DFT results

* K3Cu3P2 (space group R-3m), temperature: 600, doping: 19: a relaxation time of 10 fs in r²SCAN doping-optimized n-type power factor at 600 K for a 10 fs scattering time 43.4 μW/(cm K²), maximum p-type power factor at 600 K (τ = 10 fs) 32.6 μW/(cm K²)
* Rb<sub>2</sub>AuBi (space group Cmcm, orthorhombic), temperature: 600, doping: 19: a relaxation time of 10 fs in r²SCAN doping-optimized n-type power factor at 600 K for a 10 fs scattering time 42.6 μW/(cm K²), maximum p-type power factor at 600 K (τ = 10 fs) 24.6 μW/(cm K²)
* NaCu<sub>3</sub>TiSe<sub>4</sub> (space group P-43m, cubic), temperature: 600, doping: 21: a relaxation time of 10 fs in r²SCAN with spin-orbit coupling doping-optimized n-type power factor at 600 K for a 10 fs scattering time 27.0 μW/(cm K²), maximum p-type power factor at 600 K (τ = 10 fs) 35.7 μW/(cm K²)
* Sr<sub>2</sub>PtH<sub>4</sub> (space group I4/mmm, tetragonal): Boltzmann transport at a constant relaxation time (r²SCAN's bands fitted to HSE06's, with spin-orbit coupling) doping-optimized n-type power factor at 600 K for a 10 fs scattering time 78.5 μW/(cm K²), (S²σ)_max for electron doping along the highest-PF axis (CRTA, τ = 10 fs, T = 600 K) 117.3 μW/(cm K²), maximum p-type power factor at 600 K (τ = 10 fs) 19.1 μW/(cm K²), peak thermoelectric power factor (PF) for holes along the most favourable axis at 600 K with a constant relaxation time of 10 fs 28.6 μW/(cm K²), inertial (conductivity) effective mass at 600 K with 10²⁰ electrons/cm³ 0.39 m_0, Seebeck coefficient at 600 K and an electron concentration of 10²⁰ cm⁻³ in the constant relaxation time approximation -285 μV K⁻¹
* 4H-SnS<sub>2</sub>, temperature: 600, doping: 20: a relaxation time of 10 fs in r²SCAN with spin-orbit coupling doping-optimized n-type power factor at 600 K for a 10 fs scattering time 28.1 μW/(cm K²), maximum p-type power factor at 600 K (τ = 10 fs) 63.2 μW/(cm K²)
* α-GaGeTe, temperature: 600, doping: 20: a relaxation time of 10 fs in PBEsol with spin-orbit coupling doping-optimized n-type power factor at 600 K for a 10 fs scattering time 34.9 μW/(cm K²), maximum p-type power factor at 600 K (τ = 10 fs) 8.2 μW/(cm K²)
* Y<sub>2</sub>CF<sub>2</sub> (space group R-3m, rhombohedral), temperature: 600, doping: 20: a relaxation time of 10 fs in r²SCAN with spin-orbit coupling doping-optimized n-type power factor at 600 K for a 10 fs scattering time 43.6 μW/(cm K²), maximum p-type power factor at 600 K (τ = 10 fs) 58.5 μW/(cm K²)
* CeCu2P2 (space group P-3m1), temperature: 600, doping: 21: a relaxation time of 10 fs in r²SCAN with spin-orbit coupling doping-optimized n-type power factor at 600 K for a 10 fs scattering time 3.9 μW/(cm K²), maximum p-type power factor at 600 K (τ = 10 fs) 88.0 μW/(cm K²)
* Hg<sub>2</sub>O (space group P-1, triclinic), temperature: 600, doping: 20: a relaxation time of 10 fs in r²SCAN with spin-orbit coupling doping-optimized n-type power factor at 600 K for a 10 fs scattering time 11.8 μW/(cm K²), maximum p-type power factor at 600 K (τ = 10 fs) 76.9 μW/(cm K²)
* KSe (space group P6<sub>3</sub>/mmc, hexagonal), temperature: 600, doping: 21: a relaxation time of 10 fs in r²SCAN with spin-orbit coupling doping-optimized n-type power factor at 600 K for a 10 fs scattering time 8.2 μW/(cm K²), maximum p-type power factor at 600 K (τ = 10 fs) 12.6 μW/(cm K²)
* PbPtF<sub>6</sub> (space group R-3m, rhombohedral), temperature: 600, doping: 21: a relaxation time of 10 fs in r²SCAN with spin-orbit coupling doping-optimized n-type power factor at 600 K for a 10 fs scattering time 15.2 μW/(cm K²), maximum p-type power factor at 600 K (τ = 10 fs) 20.0 μW/(cm K²)
* Tl<sub>2</sub>PdBr<sub>2</sub>Cl<sub>2</sub> (space group Cmmm, orthorhombic): a relaxation time of 10 fs in r²SCAN with spin-orbit coupling doping-optimized n-type power factor at 600 K for a 10 fs scattering time 16.0 μW/(cm K²), maximum p-type power factor at 600 K (τ = 10 fs) 7.8 μW/(cm K²)
* hexagonal Li3P (space group P63/mmc), temperature: 600, doping: 20: a relaxation time of 10 fs in r²SCAN with spin-orbit coupling doping-optimized n-type power factor at 600 K for a 10 fs scattering time 13.1 μW/(cm K²), maximum p-type power factor at 600 K (τ = 10 fs) 29.3 μW/(cm K²)
* tetragonal AgInS<sub>2</sub>, temperature: 600, doping: 18: a relaxation time of 10 fs in r²SCAN doping-optimized n-type power factor at 600 K for a 10 fs scattering time 4.0 μW/(cm K²), maximum p-type power factor at 600 K (τ = 10 fs) 33.2 μW/(cm K²)